compound; case; theory; remark; result
O vacancy binding two H atoms in amorphous Ga-Zn-O (Ga:Zn = 1:2); per-site values, averaged; HSE06 (relaxed in HSE06) + transition-state theory with r2SCAN prefactors; "a learned potential made the glass; not checked against measurements"; "lg of the lowest-barrier 2 metal–H → metal–H + hydroxyl rate in s⁻¹, 0 charge state, 100 °C -6.1; lg of the lowest-barrier 2 metal–H → metal–H + hydroxyl rate in s⁻¹, 0 charge state, 250 °C -0.7; lg of the lowest-barrier 2 metal–H → metal–H + hydroxyl rate in s⁻¹, 0 charge state, 400 °C 2.4"
(H₂)_i in low-density a-InGaZnO₄ (ρ = 5.24 g cm⁻³); mean over near-void sites; HSE06 (relaxed in HSE06) + transition-state theory with r2SCAN prefactors; "a learned potential made the glass; not checked against measurements"; "log10 rate of the lowest-barrier H₂ diffusion hop, in s⁻¹, charge state 0, T = 100 °C -2.0; log10 rate of the lowest-barrier H₂ diffusion hop, in s⁻¹, charge state 0, T = 250 °C 1.8; log10 rate of the lowest-barrier H₂ diffusion hop, in s⁻¹, charge state 0, T = 400 °C 4.0"
an interstitial H2 molecule in amorphous In-Zn oxide (In:Zn = 1:3); mean over sites beside voids; DD-PBE0 + transition-state theory with r2SCAN prefactors; "a learned potential made the glass; not checked against measurements"; "log10 hop frequency per second over the lowest barrier taking H₂ to one H bonded to a metal plus a hydroxyl, charge 0, 100 °C 8.0; log10 hop frequency per second over the lowest barrier taking H₂ to one H bonded to a metal plus a hydroxyl, charge 0, 250 °C 9.2; log10 hop frequency per second over the lowest barrier taking H₂ to one H bonded to a metal plus a hydroxyl, charge 0, 400 °C 9.9"
V_O+2H complex in a-InGaZnO (In:Ga:Zn = 4:1:1); per-site values, averaged; HISS + transition-state theory with r2SCAN prefactors; "a learned potential made the glass; not checked against measurements; in r2SCAN it would probably ionise first at some sites; a larger cell would probably lower r2SCAN's barrier at most sites"; "log10 of the lowest-barrier hop rate per second, two H on metals → H₂, charge 0, 100 °C -7.5; log10 of the lowest-barrier hop rate per second, two H on metals → H₂, charge 0, 250 °C -1.4; log10 of the lowest-barrier hop rate per second, two H on metals → H₂, charge 0, 400 °C 2.0"
oxygen vacancy in amorphous mixed Ga–Zn oxide, metal ratio Ga:Zn = 2:1; per-site values, averaged; HSE06 (relaxed in HSE06) + transition-state theory with r2SCAN prefactors; "a learned potential made the glass; not checked against measurements"; "log10(k/s⁻¹) for the lowest-barrier vacancy jump at 100 °C, q = +2 2.4; log10(k/s⁻¹) for the lowest-barrier vacancy jump at 250 °C, q = +2 5.5; log10(k/s⁻¹) for the lowest-barrier vacancy jump at 400 °C, q = +2 7.2"
substitutional hydrogen on an oxygen site, H_O, in amorphous indium tin zinc oxide (In:Sn:Zn = 3:1:2); per-site values, averaged; HSE06 (relaxed in HSE06) + transition-state theory with r2SCAN prefactors; "a learned potential made the glass; not checked against measurements; in r2SCAN it would probably ionise first at some sites"; "log10 rate constant (s⁻¹) at 100 °C for transfer of H from metal to oxygen forming OH, lowest-barrier path, charge state +1 -1.1; log10 rate constant (s⁻¹) at 250 °C for transfer of H from metal to oxygen forming OH, lowest-barrier path, charge state +1 2.9; log10 rate constant (s⁻¹) at 400 °C for transfer of H from metal to oxygen forming OH, lowest-barrier path, charge state +1 5.3"
interstitial H in amorphous In-Ga-Zn oxide (In:Ga:Zn = 4:2:3); mean over sites; HSE06 + transition-state theory with r2SCAN prefactors; "a learned potential made the glass; not checked against measurements; in r2SCAN it would probably ionise first at some sites"; "log10 rate constant (s⁻¹) at 100 °C for M–H → M′–H transfer over the lowest barrier, q = -1 2.8; log10 rate constant (s⁻¹) at 250 °C for M–H → M′–H transfer over the lowest barrier, q = -1 5.7; log10 rate constant (s⁻¹) at 400 °C for M–H → M′–H transfer over the lowest barrier, q = -1 7.4"
vacant O site in amorphous In–Ga–Zn oxide (In:Ga:Zn = 1:2:1); per-site values, averaged; HISS + transition-state theory with r2SCAN prefactors; "a learned potential made the glass; not checked against measurements"; "log10(k/s⁻¹) for the lowest-barrier vacancy jump at 100 °C, q = +2 4.6; log10(k/s⁻¹) for the lowest-barrier vacancy jump at 250 °C, q = +2 7.0; log10(k/s⁻¹) for the lowest-barrier vacancy jump at 400 °C, q = +2 8.3"
interstitial H in non-crystalline Ga-Zn oxide of metal ratio Ga:Zn = 1:5; per-site values, averaged; HISS + transition-state theory with r2SCAN prefactors; "a learned potential made the glass; not checked against measurements; a larger cell would probably lower r2SCAN's barrier at most sites"; "log10 rate constant (s⁻¹) at 100 °C for transfer of H from metal to oxygen forming OH, lowest-barrier path, charge state -1 -2.8; log10 rate constant (s⁻¹) at 250 °C for transfer of H from metal to oxygen forming OH, lowest-barrier path, charge state -1 1.7; log10 rate constant (s⁻¹) at 400 °C for transfer of H from metal to oxygen forming OH, lowest-barrier path, charge state -1 4.3"
amorphous In-Zn-O (In:Zn = 5:1) containing one interstitial H₂ molecule; mean over near-void sites; HSE06 + transition-state theory with r2SCAN prefactors; "a learned potential made the glass; not checked against measurements"; "log10 hop frequency per second over the lowest barrier taking H₂ to one H bonded to a metal plus a hydroxyl, charge 0, 100 °C 4.0; log10 hop frequency per second over the lowest barrier taking H₂ to one H bonded to a metal plus a hydroxyl, charge 0, 250 °C 6.4; log10 hop frequency per second over the lowest barrier taking H₂ to one H bonded to a metal plus a hydroxyl, charge 0, 400 °C 7.8"
O vacancy binding two H atoms in amorphous Ga-Zn-O (Ga:Zn = 1:1); per-site values, averaged; DD-PBE0 + transition-state theory with r2SCAN prefactors; "a learned potential made the glass; not checked against measurements"; "log10 rate constant (s⁻¹) at 100 °C for M–H → M′–H transfer over the lowest barrier, q = 0 -0.5; log10 rate constant (s⁻¹) at 250 °C for M–H → M′–H transfer over the lowest barrier, q = 0 3.5; log10 rate constant (s⁻¹) at 400 °C for M–H → M′–H transfer over the lowest barrier, q = 0 5.7"
an O vacancy holding two H in amorphous In-Ga-Zn oxide (In:Ga:Zn = 3:2:1); mean over sites; HSE06 + transition-state theory with r2SCAN prefactors; "a learned potential made the glass; not checked against measurements; in r2SCAN it would probably ionise first at some sites"; "lg of the lowest-barrier 2 metal–H → metal–H + hydroxyl rate in s⁻¹, 0 charge state, 100 °C -3.6; lg of the lowest-barrier 2 metal–H → metal–H + hydroxyl rate in s⁻¹, 0 charge state, 250 °C 1.1; lg of the lowest-barrier 2 metal–H → metal–H + hydroxyl rate in s⁻¹, 0 charge state, 400 °C 3.8"
an interstitial H2 molecule in amorphous In-Ga-Zn oxide (In:Ga:Zn = 3:1:1); mean over sites beside voids; HISS + transition-state theory with r2SCAN prefactors; "a learned potential made the glass; not checked against measurements"; "log10 rate of the lowest-barrier H₂ diffusion hop, in s⁻¹, charge state 0, T = 100 °C -2.5; log10 rate of the lowest-barrier H₂ diffusion hop, in s⁻¹, charge state 0, T = 250 °C 1.7; log10 rate of the lowest-barrier H₂ diffusion hop, in s⁻¹, charge state 0, T = 400 °C 4.0"
V_O+2H complex in a-InGaZnO (In:Ga:Zn = 2:3:1); per-site values, averaged; DD-PBE0 + transition-state theory with r2SCAN prefactors; "a learned potential made the glass; not checked against measurements; in r2SCAN it would probably ionise first at some sites; a larger cell would probably lower r2SCAN's barrier at some sites"; "log10 of the lowest-barrier hop rate per second, two H on metals → H₂, charge 0, 100 °C -5.6; log10 of the lowest-barrier hop rate per second, two H on metals → H₂, charge 0, 250 °C -0.2; log10 of the lowest-barrier hop rate per second, two H on metals → H₂, charge 0, 400 °C 2.9"
a-In-Ga-Zn-O (In:Ga:Zn = 5:1:3) containing an H_i defect; per-site values, averaged; HSE06 + transition-state theory with r2SCAN prefactors; "a learned potential made the glass; not checked against measurements; only 4 of 24 sites gave a value; in r2SCAN it would probably ionise first at some sites; a larger cell would probably lower r2SCAN's barrier at most sites"; "log10 rate constant (s⁻¹) at 100 °C for transfer of H from metal to oxygen forming OH, lowest-barrier path, charge state -1 1.4; log10 rate constant (s⁻¹) at 250 °C for transfer of H from metal to oxygen forming OH, lowest-barrier path, charge state -1 4.7; log10 rate constant (s⁻¹) at 400 °C for transfer of H from metal to oxygen forming OH, lowest-barrier path, charge state -1 6.6"
V_O defect in amorphous Ga₂O₃; per-site values, averaged; DD-PBE0 + transition-state theory with r2SCAN prefactors; "a learned potential made the glass; not checked against measurements"; "log10(k/s⁻¹) for the lowest-barrier vacancy jump at 100 °C, q = +2 4.8; log10(k/s⁻¹) for the lowest-barrier vacancy jump at 250 °C, q = +2 7.1; log10(k/s⁻¹) for the lowest-barrier vacancy jump at 400 °C, q = +2 8.4"
a-In-Ga-Zn-O (In:Ga:Zn = 2:1:1) containing an H_i defect; per-site values, averaged; r2SCAN + transition-state theory; "a learned potential made the glass; not checked against measurements"; "log10 proton hopping rate [s⁻¹], lowest-E_a jump to a neighboring O, charge +1, 100 °C 4.6; log10 proton hopping rate [s⁻¹], lowest-E_a jump to a neighboring O, charge +1, 250 °C 6.9; log10 proton hopping rate [s⁻¹], lowest-E_a jump to a neighboring O, charge +1, 400 °C 8.3"
O vacancy binding two H atoms in amorphous In-Ga-O (In:Ga = 1:5); per-site values, averaged; DD-PBE0 + transition-state theory with r2SCAN prefactors; "a learned potential made the glass; not checked against measurements"; "log10 of the lowest-barrier hop rate per second, two H on metals → H₂, charge 0, 100 °C -7.0; log10 of the lowest-barrier hop rate per second, two H on metals → H₂, charge 0, 250 °C -1.2; log10 of the lowest-barrier hop rate per second, two H on metals → H₂, charge 0, 400 °C 2.1"
interstitial H in non-crystalline In-Zn oxide of metal ratio In:Zn = 1:5; per-site values, averaged; DD-PBE0 + transition-state theory with r2SCAN prefactors; "a learned potential made the glass; not checked against measurements; only 9 of 24 sites gave a value; a larger cell would probably lower r2SCAN's barrier at most sites"; "log10 rate constant (s⁻¹) at 100 °C for transfer of H from metal to oxygen forming OH, lowest-barrier path, charge state -1 -1.0; log10 rate constant (s⁻¹) at 250 °C for transfer of H from metal to oxygen forming OH, lowest-barrier path, charge state -1 3.0; log10 rate constant (s⁻¹) at 400 °C for transfer of H from metal to oxygen forming OH, lowest-barrier path, charge state -1 5.3"
molecular H₂ trapped interstitially in an amorphous In/Ga/Zn oxide, In:Ga:Zn = 5:1:6; mean over near-void sites; r2SCAN + transition-state theory; "a learned potential made the glass; not checked against measurements"; "log10 rate of the lowest-barrier H₂ diffusion hop, in s⁻¹, charge state 0, T = 100 °C -0.7; log10 rate of the lowest-barrier H₂ diffusion hop, in s⁻¹, charge state 0, T = 250 °C 3.1; log10 rate of the lowest-barrier H₂ diffusion hop, in s⁻¹, charge state 0, T = 400 °C 5.2"
V_O+2H complex in a-InGaZnO (In:Ga:Zn = 10:1:1); per-site values, averaged; DD-PBE0 + transition-state theory with r2SCAN prefactors; "a learned potential made the glass; not checked against measurements; in r2SCAN it would probably ionise first at some sites; a larger cell would probably lower r2SCAN's barrier at most sites"; "lg of the lowest-barrier 2 metal–H → metal–H + hydroxyl rate in s⁻¹, 0 charge state, 100 °C -5.5; lg of the lowest-barrier 2 metal–H → metal–H + hydroxyl rate in s⁻¹, 0 charge state, 250 °C -0.1; lg of the lowest-barrier 2 metal–H → metal–H + hydroxyl rate in s⁻¹, 0 charge state, 400 °C 2.9"
H-occupied O vacancy in amorphous In-Zn oxide with In:Zn = 1:2; per-site values, averaged; HSE06 (relaxed in HSE06) + transition-state theory with r2SCAN prefactors; "a learned potential made the glass; not checked against measurements; in r2SCAN it would probably ionise first at some sites"; "log10 rate constant (s⁻¹) at 100 °C for M–H → M′–H transfer over the lowest barrier, q = +1 -8.5; log10 rate constant (s⁻¹) at 250 °C for M–H → M′–H transfer over the lowest barrier, q = +1 -2.1; log10 rate constant (s⁻¹) at 400 °C for M–H → M′–H transfer over the lowest barrier, q = +1 1.4"
a-In-Ga-Zn-O (In:Ga:Zn = 1:1:2) containing an H_i defect; per-site values, averaged; DD-PBE0 + transition-state theory with r2SCAN prefactors; "a learned potential made the glass; not checked against measurements"; "log10 proton hopping rate [s⁻¹], lowest-E_a jump to a neighboring O, charge +1, 100 °C 4.2; log10 proton hopping rate [s⁻¹], lowest-E_a jump to a neighboring O, charge +1, 250 °C 6.7; log10 proton hopping rate [s⁻¹], lowest-E_a jump to a neighboring O, charge +1, 400 °C 8.0"
vacant O site in amorphous In–Ga–Zn oxide (In:Ga:Zn = 1:3:2); per-site values, averaged; HSE06 (relaxed in HSE06) + transition-state theory with r2SCAN prefactors; "a learned potential made the glass; not checked against measurements; in r2SCAN it would probably ionise first at most sites; a larger cell would probably lower r2SCAN's barrier at some sites"; "log10(k/s⁻¹) for the lowest-barrier vacancy jump at 100 °C, q = 0 -4.2; log10(k/s⁻¹) for the lowest-barrier vacancy jump at 250 °C, q = 0 0.9; log10(k/s⁻¹) for the lowest-barrier vacancy jump at 400 °C, q = 0 3.7"
an O vacancy holding two H in amorphous In-Ga-Zn oxide (In:Ga:Zn = 2:1:3); mean over sites; HISS + transition-state theory with r2SCAN prefactors; "a learned potential made the glass; not checked against measurements; a larger cell would probably lower r2SCAN's barrier at some sites"; "lg of the lowest-barrier 2 metal–H → metal–H + hydroxyl rate in s⁻¹, 0 charge state, 100 °C -3.4; lg of the lowest-barrier 2 metal–H → metal–H + hydroxyl rate in s⁻¹, 0 charge state, 250 °C 1.3; lg of the lowest-barrier 2 metal–H → metal–H + hydroxyl rate in s⁻¹, 0 charge state, 400 °C 3.9"
an O vacancy holding two H in amorphous In-Ga oxide (In:Ga = 3:1); mean over sites; HISS + transition-state theory with r2SCAN prefactors; "a learned potential made the glass; not checked against measurements; in r2SCAN it would probably ionise first at some sites"; "log10 rate constant (s⁻¹) at 100 °C for M–H → M′–H transfer over the lowest barrier, q = 0 1.6; log10 rate constant (s⁻¹) at 250 °C for M–H → M′–H transfer over the lowest barrier, q = 0 4.9; log10 rate constant (s⁻¹) at 400 °C for M–H → M′–H transfer over the lowest barrier, q = 0 6.8"
a-In-Ga-Zn-O (In:Ga:Zn = 3:1:2) containing an H_i defect; per-site values, averaged; HSE06 (relaxed in HSE06) + transition-state theory with r2SCAN prefactors; "a learned potential made the glass; not checked against measurements; in r2SCAN it would probably ionise first at some sites"; "log10 rate constant (s⁻¹) at 100 °C for M–H → M′–H transfer over the lowest barrier, q = -1 2.1; log10 rate constant (s⁻¹) at 250 °C for M–H → M′–H transfer over the lowest barrier, q = -1 5.2; log10 rate constant (s⁻¹) at 400 °C for M–H → M′–H transfer over the lowest barrier, q = -1 7.0"
a-In-Ga-Zn-O (In:Ga:Zn = 1:1:4) containing an H_i defect; per-site values, averaged; HSE06 + transition-state theory with r2SCAN prefactors; "a learned potential made the glass; not checked against measurements; only 11 of 24 sites gave a value; in r2SCAN it would probably ionise first at some sites; a larger cell would probably lower r2SCAN's barrier at most sites"; "log10 rate constant (s⁻¹) at 100 °C for transfer of H from metal to oxygen forming OH, lowest-barrier path, charge state -1 -1.4; log10 rate constant (s⁻¹) at 250 °C for transfer of H from metal to oxygen forming OH, lowest-barrier path, charge state -1 2.8; log10 rate constant (s⁻¹) at 400 °C for transfer of H from metal to oxygen forming OH, lowest-barrier path, charge state -1 5.2"
H-occupied O vacancy in amorphous In-Zn oxide with In:Zn = 1:1; per-site values, averaged; DD-PBE0 + transition-state theory with r2SCAN prefactors; "a learned potential made the glass; not checked against measurements; only 9 of 21 sites gave a value; in r2SCAN it would probably ionise first at some sites"; "log10 rate constant (s⁻¹) at 100 °C for M–H → M′–H transfer over the lowest barrier, q = +1 -5.4; log10 rate constant (s⁻¹) at 250 °C for M–H → M′–H transfer over the lowest barrier, q = +1 0.0; log10 rate constant (s⁻¹) at 400 °C for M–H → M′–H transfer over the lowest barrier, q = +1 3.0"
an O vacancy holding one H in amorphous In-Ga-Zn oxide (In:Ga:Zn = 1:3:6); mean over sites; HSE06 (relaxed in HSE06) + transition-state theory with r2SCAN prefactors; "a learned potential made the glass; not checked against measurements"; "log10 rate constant (s⁻¹) at 100 °C for M–H → M′–H transfer over the lowest barrier, q = +1 -7.0; log10 rate constant (s⁻¹) at 250 °C for M–H → M′–H transfer over the lowest barrier, q = +1 -1.3; log10 rate constant (s⁻¹) at 400 °C for M–H → M′–H transfer over the lowest barrier, q = +1 1.9"
molecular H₂ trapped interstitially in an amorphous In/Ga/Zn oxide, In:Ga:Zn = 2:2:1; mean over near-void sites; HISS + transition-state theory with r2SCAN prefactors; "a learned potential made the glass; not checked against measurements"; "log10 rate of the lowest-barrier H₂ diffusion hop, in s⁻¹, charge state 0, T = 100 °C 2.4; log10 rate of the lowest-barrier H₂ diffusion hop, in s⁻¹, charge state 0, T = 250 °C 5.3; log10 rate of the lowest-barrier H₂ diffusion hop, in s⁻¹, charge state 0, T = 400 °C 6.9"
amorphous Ga-Zn-O (Ga:Zn = 5:1) containing one interstitial H₂ molecule; mean over near-void sites; HSE06 (relaxed in HSE06) + transition-state theory with r2SCAN prefactors; "a learned potential made the glass; not checked against measurements"; "log10 hop frequency per second over the lowest barrier taking H₂ to one H bonded to a metal plus a hydroxyl, charge 0, 100 °C 0.6; log10 hop frequency per second over the lowest barrier taking H₂ to one H bonded to a metal plus a hydroxyl, charge 0, 250 °C 3.8; log10 hop frequency per second over the lowest barrier taking H₂ to one H bonded to a metal plus a hydroxyl, charge 0, 400 °C 5.6"